Formula	System	Method	Remark	Result
gaseous GeMe(NMe2)	name: (dimethylamido)(methyl)germanium	ωB97M-V//ωB97X-D3(BJ)	-	germanium 4p content of the orbital containing the added electron in the relaxed negative ion 86 %; nitrogen 2p content of the orbital containing the added electron in the relaxed negative ion 6 %; hydrogen 1s content of the orbital containing the added electron in the relaxed negative ion 4 %; weight of the relaxed anion's excess-electron orbital outside the span of the occupied free-atom shells 4 %; r_rms (added-electron orbital, anion at its optimized geometry) 2.3 Å
gaseous GeMe3(StBu)	name: (tert-butanethiolato)trimethylgermane	ωB97M-V//ωB97X-D3(BJ)	the ion is at best metastable	germanium 4p content of the orbital containing the added electron in the relaxed negative ion 30 %; sulfur 3p content of the orbital containing the added electron in the relaxed negative ion 26 %; germanium 4s content of the orbital containing the added electron in the relaxed negative ion 17 %; carbon 2p content of the orbital containing the added electron in the relaxed negative ion 12 %; hydrogen 1s content of the orbital containing the added electron in the relaxed negative ion 5 %; carbon 2s content of the orbital containing the added electron in the relaxed negative ion 4 %